- Ca6Si2SO (space group #12): HISS (remark: doubtful: the cell and its end members may not have kept one structure) energy of mixing from Ca3SiO and Ca3SiS in the Imma structure 42.09 meV/atom